{"compound": "Sc3Mg3In2", "space_group": "Amm2", "method": "r²SCAN", "enthalpy of formation [eV per atom]": -0.25}